{"formula": "Ru3Fe6UY2B6", "sg": "No. 166", "xc": "r2SCAN", "shear modulus G [GPa]": 94, "elastic modulus [GPa]": 233}
{"formula": "strontium copper iron oxide Sr2Cu3FeO5", "sg": "No. 63", "xc": "r²SCAN+U", "shear modulus G [GPa]": 27, "elastic modulus [GPa]": 72}